Computed values

r2SCAN meta-GGA run on SnSi₈C (R3m) finished: incompressibility = 92 GPa
G0W0+BSE run on Sr2HfTiO6 (I4/m) finished: binding energy E_bind of the lowest momentum-direct exciton = 0.529 eV, real part of the complex refractive index at 589 nm with excitonic effects = 2.200
DFT (PBEsol) run on PdFeOTe (Pmmn), UUDD spin arrangement finished: mean NN distance = 2.328 Å
v2-sregTM run on yttrium lutetium phosphide YLuP (P4/nmm) finished: calculated Eg = 0.00 eV
rMS-RPBEl run on Ge4Te3Se (Pm-3m) finished: calculated Eg = 0.00 eV
MACE-MPA-0 (machine-learned potential) run on intermetallic HfPdAu₆ (C2/m), C2/m ordering, 83% unlike pairs finished: cell volume per atom = 17.8 Å³/atom
ωB97X run on SO₂Cl₂ (Fdd2) finished: calculated smallest direct gap = 11.19 eV
DFT (PBEsol) run on lutetium platinum silicide LuPtSi (I4₁md) finished: formation energy per atom = -1.12 eV per atom
HSE06 hybrid DFT run on intermetallic AgCo₇ (P6̄m2) (remark: doubtful: the cell isn't fully relaxed) finished: formation energy per atom = 0.06 eV per atom
PBEsol+DMFT run on CaLaNi4As4 (P4/mmm) finished: long-time d-shell moment in the paramagnet (maximum over sites) = 0.056 μB, max. instantaneous d moment = 0.967 μB, quasiparticle mass enhancement 1/Z = 1.230
r²SCAN+rVV10 run on C5H12Cl2N2Pd (P212121), at 3 GPa finished: calculated smallest direct gap = 2.403 eV
PBEsol+D3(BJ) run on Bi2Te3 (P-3m1), -1% biaxial strain in the (0001) plane finished: electron effective mass = 0.11 m_e; vs measured: unstrained Bi2Te3 (tetradymite, R-3m): electron mass 0.58 m_e (density-of-states)